clean Si(001)-2×1, with its top layer of Sb, reaction In (adatom) + Sb (top layer) → In (top layer) + Sb (adatom) (an adatom's exchange into the top layer), 2.36 nm² cell by transition-state theory on rev-vdW-DF2//r²SCAN+rVV10 (remark: not checked against measurements; its electronic state is in doubt) -> log10 of the rate constant of crossing the barrier in s⁻¹ (400 °C) 2.2, log10 of the rate constant of crossing the barrier in s⁻¹ (600 °C) 4.4, log10 of the rate constant of crossing the barrier in s⁻¹ (800 °C) 5.8, log10 of the rate constant of crossing the barrier in s⁻¹ (1000 °C) 6.7
clean Si(001)-(2×1), reaction SiHCl3(g) → SiCl3* + H* (dissociative adsorption) at neighbouring atoms of two dimers in one row (bare Si and bare Si), 2.36 nm² cell by transition-state theory on HSE06-D3(BJ)//r²SCAN+rVV10 (remark: r2SCAN+rVV10 missed its lab check on barriers; the path was followed in a higher electronic state) -> log10 of the rate constant of crossing the barrier in s⁻¹ (from the adsorbed state, 800 °C) 11.4, log10 of the rate constant of crossing the barrier in s⁻¹ (from the adsorbed state, 1000 °C) 11.5
amorphous form of HfF₄, ligand transfer F* + Si(CH3)4 → CH3* + SiF(CH3)3, which hands CH3 to a top Hf atom (originally bonded to 6 F), 1.39 nm² cell by transition-state theory on HSE06-D3(BJ)//r²SCAN+rVV10 (remark: r2SCAN+rVV10 missed its lab check on barriers; one site of one small amorphous model; the barrier may be largely the molecule's release from another site) -> log10 of the rate constant of crossing the barrier in s⁻¹ (from the adsorbed state, 150 °C) -5.2, log10 of the rate constant of crossing the barrier in s⁻¹ (from the adsorbed state, 250 °C) -2.1, log10 of the rate constant of crossing the barrier in s⁻¹ (from the adsorbed state, 350 °C) 0.1
(001)-(2×1) surface of Si, clean away from the reaction site, reaction Cl* + H* → HCl(g) (recombinative desorption) at the two atoms of one dimer (Si-Cl and Sn-H), 2.36 nm² cell by transition-state theory on RPBE//r²SCAN+rVV10 (remark: r2SCAN+rVV10 missed its lab check on barriers; the products lie above the transition state) -> log10 of the rate constant of crossing the barrier in s⁻¹ (400 °C) 1.2, log10 of the rate constant of crossing the barrier in s⁻¹ (600 °C) 4.0, log10 of the rate constant of crossing the barrier in s⁻¹ (800 °C) 5.7, log10 of the rate constant of crossing the barrier in s⁻¹ (1000 °C) 6.9
clean Si(001)-(2×1) with a subsurface Ge atom under the reaction site, reaction PH3(g) → PH2* + H* (dissociative adsorption) at the two atoms of one dimer (bare Si and bare Si), 2.36 nm² cell by transition-state theory on RPBE//r²SCAN+rVV10 (remark: r2SCAN+rVV10 missed its lab check on barriers) -> log10 of the rate constant of crossing the barrier in s⁻¹ (from the adsorbed state, 1000 °C) 10.3
β-Si3N4(0001) with 6.0 NH2 and 6.0 NH per nm², etch step (*N)2(*NH)SiH + HF(g) + H2O(g) → (*N)2(*NH)SiF + H2(g) + H2O(g) (HF replacing H, with H2O as the proton's relay), 1.50 nm² cell by transition-state theory on RPBE//r²SCAN+rVV10 (remark: r2SCAN+rVV10 missed its lab check on barriers; a higher saddle may lie on the way) -> log10 of the rate constant of crossing the barrier in s⁻¹ (from the adsorbed state, 25 °C) -19.3, log10 of the rate constant of crossing the barrier in s⁻¹ (from the adsorbed state, 250 °C) -5.6, log10 of the rate constant of crossing the barrier in s⁻¹ (from the adsorbed state, 600 °C) 1.7
bare InAs(110) surface, reaction Bi (adatom) + As (top layer) → Bi (top layer) + As (adatom) (an adatom's exchange into the top layer), 1.57 nm² cell by transition-state theory on HSE06-D3(BJ)//r²SCAN+rVV10 (remark: not checked against measurements; a lower path may exist) -> log10 of the rate constant of crossing the barrier in s⁻¹ (400 °C) 3.6, log10 of the rate constant of crossing the barrier in s⁻¹ (550 °C) 5.2, log10 of the rate constant of crossing the barrier in s⁻¹ (700 °C) 6.3
pristine Ru(0001) surface, reaction C5H5* → C5H4* + H* (ligand's decomposition on a metal; following CpH → C5H5* + H), 1.01 nm² cell by transition-state theory on RPBE//r²SCAN+rVV10 -> log10 of the rate constant of crossing the barrier in s⁻¹ (100 °C) 2.0, log10 of the rate constant of crossing the barrier in s⁻¹ (200 °C) 4.3, log10 of the rate constant of crossing the barrier in s⁻¹ (300 °C) 5.9, log10 of the rate constant of crossing the barrier in s⁻¹ (400 °C) 6.9
clean AlN(11-20), reaction Be (adatom) + Al (top layer) → Be (top layer) + Al (adatom) (an adatom's exchange into the top layer), 1.07 nm² cell by transition-state theory on r²SCAN+rVV10 (remark: not checked against measurements) -> log10 of the rate constant of crossing the barrier in s⁻¹ (1100 °C) 8.7, log10 of the rate constant of crossing the barrier in s⁻¹ (1350 °C) 9.3, log10 of the rate constant of crossing the barrier in s⁻¹ (1600 °C) 9.8
NiAl(110) with 4.3 Cl per nm² on the terrace, etch step *AlCl2 + *Cl → AlCl3(g) (the Al is an adatom, and takes Cl from the terrace), 0.92 nm² cell by transition-state theory on r²SCAN+rVV10 (remark: not checked against measurements; the products lie above the transition state) -> log10 of the rate constant of crossing the barrier in s⁻¹ (25 °C) 6.7, log10 of the rate constant of crossing the barrier in s⁻¹ (250 °C) 9.3, log10 of the rate constant of crossing the barrier in s⁻¹ (600 °C) 10.6
(001)-(2×1) surface of Ge, clean away from the reaction site, reaction BCl2* → BCl* + Cl* (decomposition of an adsorbed fragment; the group's Cl moves to a surface Ge atom that is two bonds from its site, and its B atom bonds to a surface Ge atom that is two bonds from its site) at the two atoms of one dimer (Ge-BCl2 and Ge-Cl), 2.56 nm² cell by transition-state theory on r²SCAN+rVV10 (remark: this method missed its lab check on barriers) -> log10 of the rate constant of crossing the barrier in s⁻¹ (300 °C) 2.1, log10 of the rate constant of crossing the barrier in s⁻¹ (400 °C) 3.7, log10 of the rate constant of crossing the barrier in s⁻¹ (500 °C) 4.9
hydroxylated monoclinic HfO2(-111), with 2.3 terminal OH and 2.3 bridging OH per nm², reaction O-H* + AlMe2(OiPr) → O-AlMe(OiPr)* + CH4 (first ligand exchange), 1.31 nm² cell by transition-state theory on rev-vdW-DF2//r²SCAN+rVV10 (remark: r2SCAN+rVV10 missed its lab check on barriers) -> log10 of the rate constant of crossing the barrier in s⁻¹ (from the adsorbed state, 100 °C) 6.4, log10 of the rate constant of crossing the barrier in s⁻¹ (from the adsorbed state, 200 °C) 7.8, log10 of the rate constant of crossing the barrier in s⁻¹ (from the adsorbed state, 300 °C) 8.7, log10 of the rate constant of crossing the barrier in s⁻¹ (from the adsorbed state, 400 °C) 9.4
In₀.₂₅Ga₀.₇₅N(0001) with H background coverage around the reaction site, reaction NH2* + H* → NH3(g) (recombinative desorption) at two neighbouring top atoms (Ga-NH2 and Ga-H), H on three top atoms in four, 1.11 nm² cell by transition-state theory on r²SCAN+rVV10 (remark: this method missed its lab check on barriers; one random arrangement of the alloy; the products lie above the transition state) -> log10 of the rate constant of crossing the barrier in s⁻¹ (700 °C) 6.1, log10 of the rate constant of crossing the barrier in s⁻¹ (900 °C) 7.3, log10 of the rate constant of crossing the barrier in s⁻¹ (1100 °C) 8.2
OH-terminated amorphous SiO₂ (4.1 OH nm⁻²), reaction O-H* + SiH2I2 → O-SiHI2* + H2 (first ligand exchange), 1.45 nm² cell by transition-state theory on HSE06-D3(BJ)//r²SCAN+rVV10 with a CCSD(T) cluster correction (remark: r2SCAN+rVV10 missed its lab check on barriers; a lower path may exist; one patch of a glass that a learned potential made) -> log10 of the rate constant of crossing the barrier in s⁻¹ (from the adsorbed state, 300 °C) -2.1, log10 of the rate constant of crossing the barrier in s⁻¹ (from the adsorbed state, 400 °C) -0.1
GaN (0001) (otherwise H-covered, in-plane strain: +1.5%), reaction CH3* + H* → CH4(g) (recombinative desorption) at two neighbouring top atoms (Ga-CH3 and Ga-H), H on three top atoms in four, 1.08 nm² cell by transition-state theory on r²SCAN+rVV10 (remark: this method missed its lab check on barriers) -> log10 of the rate constant of crossing the barrier in s⁻¹ (700 °C) 0.0, log10 of the rate constant of crossing the barrier in s⁻¹ (900 °C) 2.2, log10 of the rate constant of crossing the barrier in s⁻¹ (1100 °C) 3.8
clean GaAs(110), reaction Be (adatom) + Ga (top layer) → Be (top layer) + Ga (adatom) (an adatom's exchange into the top layer), 1.35 nm² cell by transition-state theory on HSE06-D3(BJ)//r²SCAN+rVV10 (remark: not checked against measurements) -> log10 of the rate constant of crossing the barrier in s⁻¹ (400 °C) 10.4, log10 of the rate constant of crossing the barrier in s⁻¹ (550 °C) 10.9, log10 of the rate constant of crossing the barrier in s⁻¹ (700 °C) 11.2